Within r2SCAN meta-GGA, Cu2CdSnSeS3 (Cm, No. 8) is found to have a formation energy per atom of -0.51 eV/atom.
Within r2SCAN meta-GGA, a random alloy of Sc0.875Y0.125VO4 (I41/amd) is found to have a formation energy per atom of -3.15 eV/atom.